First-principles data

crystal & symmetry & system & theory & remark & result & measured \\
\hline
ThCo2P2 & P4/nmm & As substituting for P (4-fold site), 1 in 12 & PBEsol & - & energy of substitution 0.96 eV & - \\
magnesium zinc platinum silicide (Mg3ZnPt6Si2) & R3m & - & PBEsol & - & heat of formation -0.74 eV atom⁻¹ & - \\
NbMoSe4 & C2/m & sheet, 3 layers & r²SCAN+D3(BJ) & - & workfunction 5.69 eV & - \\
Ni-Cu compound Ni5Cu & P4/mmm & (101) face, 4.8 Å thick & PBEsol+DMFT & - & calculated E_g 0.00 eV & - \\
NiTeO2 & R-3m & neutral antisite tellurium on the nickel sublattice, supercell of 32 atoms & PBEsol & - & electronic density of states near the Fermi level (within about 0.4 eV) 0.308 states/eV per atom; spin polarisation in the vicinity of the Fermi level 14.05 %; maximum site-projected spin moment 1.446 Bohr magnetons & - \\
Mg-Pd compound Mg2Pd & I41/amd & neutral magnesium monovacancy (6-fold site), 48-site supercell, μ_Mg at the Mg-rich limit & optB88-vdW & doubtful: it includes the strain energy of another functional's geometry & formation energy E_f 1.29 eV & - \\
half-Heusler TmNiSb & - & (110) face, 6.6 Å thick & PBEsol & - & workfunction 3.71 eV & - \\
ordered InSe0.75S0.25 & P63mc & arsenic-on-selenium substitution (site 3 of 3), 1 out of 18 & LDA & doubtful & net spin magnetisation per cell 0.101 Bohr magnetons; maximum site-projected spin moment 0.042 Bohr magnetons & - \\
ScAgTe2O8 & Cmmm & (010) face, 3.6 Å thick & HSEsol & - & EA 5.24 eV & - \\
Nb-W-Mo compound Nb2WMo6 & C2/m & (100) face, 18.2 Å thick & MACE-MPA-0 (machine-learned potential) & - & surface formation energy 3.16 J m⁻² & - \\
Fe-Ir-Ga compound FeIrGa & P-62m & - & HSE06 & - & net spin moment 1.24 μ_B/atom & - \\
Ba2HgSbBi & Cmc21 & (100) surface, 4.9 Å film & r2SCAN & - & average nearest-neighbor distance ⟨d_NN⟩ 3.031 Å; distance between the top and bottom atomic planes of the slab 7.545 Å; shortest interatomic distance 2.810 Å & - \\
PtCuAg4 & C2/m & - & r2SCAN & - & ρ 11.95 g/cm³; average nearest-neighbor distance ⟨d_NN⟩ 2.769 Å; a-axis length 9.421 Å; unit-cell edge length b 2.843 Å; c-axis lattice parameter 7.863 Å; β (conventional cell) 114.4 ° & - \\
vanadium niobium oxide (VNbO4) & P-6m2 & - & rVV10 & - & maximum site-projected spin moment 0.542 Bohr magnetons & - \\
CaRuNiSi2 & I-4m2 & (100) surface, 5.9 Å film & HSE06 & - & calculated E_g 0.00 eV & - \\
CaMg6Zn6 & P6/mmm & (10-11) surface, 12.6 Å film & HSE06 & - & calculated E_g 0.00 eV & - \\
In4GaAlN3As3 & Cm & - & BEEF-vdW & - & atomic volume 20.6 Å3/atom & - \\
Y-Au-In compound YAuIn & P-62m & - & r2SCAN & - & a-axis length 7.675 Å; c-axis lattice parameter 4.025 Å; ρ 9.722 g/cm³; average nearest-neighbor distance ⟨d_NN⟩ 2.925 Å; shortest interatomic distance 2.827 Å & a = 7.691 Å (Fe2P type, X-ray powder diffraction) \\
V-W compound VW2 & I4/mmm & (001) face, 4.6 Å thick & PBEsol & - & workfunction 3.93 eV & - \\
CaY2Au2CuIn3 & Amm2 & - & PET-OMat-S (machine-learned potential) & - & softest optical mode frequency at q = 0 (negative if unstable) 74.32 cm^-1 & - \\
Pt-Cu-Al compound Pt4Cu2Al9 & P3m1 & - & r²SCAN+D3(BJ)-ATM+SOC & - & electronic density of states near the Fermi level (within about 0.4 eV) 0.186 states/eV per atom & - \\
Pt5Al & C2/m & (100) surface, 5.7 Å film & HISS & - & workfunction 5.44 eV & - \\
Nb2PtSi2 & C2/m & neutral Si vacancy (next to 7 Nb, 1 Pt and 1 Si), 30-atom cell & r²SCAN+rVV10 & - & electronic density of states near the Fermi level (within about 0.4 eV) 0.444 states/eV per atom & - \\
Au-Al compound Au8Al3 & R-3c & - & vdW-DF-cx & doubtful: it includes the strain energy of another functional's geometry & heat of formation -0.31 eV atom⁻¹ & - \\
L12 Pt3Sn & - & silicon-on-tin substitution, 1 out of 8 & r2SCAN & - & electronic density of states near the Fermi level (within about 0.4 eV) 0.331 states/eV per atom & - \\
magnesium lanthanum yttrium oxide (MgLa2YO) & P4/mmm & neutral antisite yttrium on the magnesium sublattice, supercell of 40 atoms & PBEsol & - & electronic density of states near the Fermi level (within about 0.4 eV) 0.841 states/eV per atom & - \\
InSiTe3 & P-31m & - & HSE06+D3 & - & a-axis length 7.049 Å; c-axis lattice parameter 7.304 Å; ρ 5.554 g/cm³; average nearest-neighbor distance ⟨d_NN⟩ 2.561 Å; mean spacing of neighbouring layers 7.304 Å & - \\
Fe-Ni compound Fe4Ni5 & I4/mmm & (100) face, 11.3 Å thick & r2SCAN & - & net spin moment 1.72 μ_B/atom & - \\
Ru-Pt-Cu-Al compound RuPtCuAl & Pmmm & - & PBEsol & doubtful: the cell and its end members may not have kept one structure & energy of mixing ΔE_mix (reference states: Pt2CuAl and Ru2CuAl, both in space group P4/mmm) 23.86 meV/atom & - \\
calcium zirconium phosphide (CaZrP2) & R3m & (11-20) face, 9.4 Å thick & HSE06 & - & calculated minimum direct band gap 0.222 eV & - \\
ZrAuCu4 & F-43m & neutral Cu-on-Zr antisite, 24-atom cell & LDA & - & electronic density of states near the Fermi level (within about 0.4 eV) 0.457 states/eV per atom & - \\
Co3NiCu2 & P-6m2 & (11-20) surface, 6.2 Å film & PET-OMat-S (machine-learned potential) & - & surface formation energy 2.22 J m⁻² & - \\